Simulation summary

Al4AsSb3 [P-4m2] was studied in PET-MAD-S 1.6 (machine-learned potential), where its mean atomic volume equals 27.8 A^3/atom.
RhPtAl₂ [Fm3̄m, #225] was studied in r2SCAN+SOC, where its E_f equals -1.04 eV/atom.
Within LDA, MoCo₃ [Pm3̄m, #221] is found to have an electronic density of states near the Fermi level (within about 0.2 eV) of 0.938 states/eV per atom, a Fermi velocity averaged over the Fermi surface of 2.354 10⁵ m/s, a maximum local spin moment of 0.000 Bohr magnetons and a spin polarization around the Fermi energy of -2.24 %.
potassium magnesium vanadate [Cmcm, #63] was studied in r²SCAN, where its calculated band gap equals 3.77 eV.
Within HSE06+BSE, CaZrHf₂O₇ [C2, #5] is found to have a binding energy of the lowest Q = 0 exciton of 0.969 eV, an EX (lowest bright state) of 5.427 eV and a refractive index at 589 nm including excitonic effects of 2.014.
magnesium orthosilicate [P3̄m1, #164] (-2.4% uniaxial strain along [1-100]) was studied in HSE06, where its calculated band gap equals 6.73 eV. In the lab, unstrained Mg2SiO4 (forsterite, Pnma) shows a band gap of 8.8 eV.
Mo2GaC MAX phase [P63/mmc] (+2% biaxial strain in the (0001) plane) was studied in GGA-PBEsol, where its mean atomic volume equals 13.2 A^3/atom.
CuAu-ordered copper gallium sulfide was studied in GGA-PBEsol, where its lowest optical-branch frequency at the BZ center (negative for an imaginary mode) equals 84.27 cm^-1.
ordered Cs₀.₅Rb₀.₅CdAs [P4mm, #99] was studied in HSE06, where its calculated minimum direct band gap equals 0.936 eV.
Within AM05, CaAgPO₄ [I4̄, #82] is found to have an electron effective mass of 0.58 m₀.
Within r²SCAN, Mg₂ZnO₃ [P3m1, #156] (at 3 GPa) is found to have a mean atomic volume of 11.5 A^3/atom.
CsK₂CeCl₆ [R3, #146] was studied in PBE0, where its mean atomic volume equals 38.0 A^3/atom.
Within LDA, chalcopyrite copper gallium diselenide (at 0.5 GPa) is found to have a calculated minimum direct band gap of 0.175 eV. Experiment gives CuGaSe2 (chalcopyrite, I-42d) at ambient pressure a band gap of 1.73 eV (low temperature).
Sr₂Au₂AsPO₈ [Amm2, #38] was studied in r2SCAN+D3(BJ), where its mean electronic dielectric constant ε∞ equals 3.681 and its n_avg (long-wavelength limit, mean over directions) equals 1.919.
Within Stillinger-Weber (force field), Cd₄Zn₃S₅Te₂ [R3m, #160] (+1% biaxial strain in the (0001) plane, other dimensions held) (remark: without LO-TO splitting) is found to have an ω_max(Γ) of 420 cm^-1.
Ga₂Ge₂O₇ [C2/m, #12] was studied in SCAN0, where its calculated minimum direct band gap equals 5.685 eV.
Within PET-OMAD-S (machine-learned potential), AgScI₄ [I4̄, #82] (at 3 GPa) is found to have a mean atomic volume of 32.9 A^3/atom.
Within HSE06, Ga₅BN₆ [P3m1, #156] is found to have a calculated minimum direct band gap of 3.320 eV and a hole eff. mass (directional harmonic avg.) of 0.521 m₀.
AlAsO4 [I-4] was studied in HSE06, where its calculated minimum direct band gap equals 6.521 eV.
Within AM05, ordered Cd₀.₆₂₅Hg₀.₁₂₅Zn₀.₂₅S [P3m1, #156] is found to have a calculated minimum direct band gap of 0.732 eV.
Sn2GeSi [P-4m2] (at 4 GPa) was studied in GFN1-xTB (tight binding), where its mean atomic volume equals 26.5 A^3/atom.
Within GGA-PBEsol, L12 TaCo3 [Pm-3m] is found to have a lowest optical-branch frequency at the BZ center (negative for an imaginary mode) of 173.3 cm^-1.
RuCu₂ [P3̄m1, #164] was studied in GGA-PBEsol, where its electronic density of states near the Fermi level (within about 0.2 eV) equals 0.825 states/eV per atom, its Fermi velocity averaged over the Fermi surface equals 4.342 10⁵ m/s, its direction-averaged Drude plasma frequency equals 6.859 eV, its intraband plasma energy for polarisation parallel to the basal plane equals 7.394 eV, its c-axis Drude plasma frequency equals 5.637 eV and its ⟨ρλ⟩ (orientational average) equals 6.043 10⁻¹⁶ Ω m².
Within r²SCAN, FeMn4Ge3 [P4/mmm] (remark: doubtful) is found to have a mean atomic volume of 14.3 A^3/atom.
Ba3Au2Cd2As4 [P-3m1] (on the lattice of Ba3Au2Zn2As4) was studied in GGA-PBEsol, where its lowest optical-branch frequency at the BZ center (negative for an imaginary mode) equals 33.05 cm^-1.
V2Ni [P-3m1] was studied in GGA-PBEsol, where its mean atomic volume equals 12.0 A^3/atom.
HfNiCu [I4mm, #107] was studied in HSE06, where its E_f equals -0.33 eV/atom.
ScAuGe [F-43m] (+0.8% uniaxial strain along [111]) was studied in HSE06, where its calculated band gap equals 0.47 eV.
CsRb₂SbF₆ [R3, #146] was studied in HSE06, where its calculated band gap equals 5.64 eV.
Within r2SCAN+D3(BJ)+SOC, Mo₃B₂ [P4/mbm, #127] is found to have an electronic density of states near the Fermi level (within about 0.2 eV) of 0.458 states/eV per atom.
CaNi2Sn2O7 [I4/mmm] was studied in r²SCAN (remark: not the ground state), where its magnetization M equals 0.33 μB/atom.
Within GGA-PBEsol, ordered Sc₀.₄In₀.₂Al₀.₄N [C2/m, #12] (+1% biaxial strain in the (001) plane) is found to have a mean atomic volume of 10.5 A^3/atom.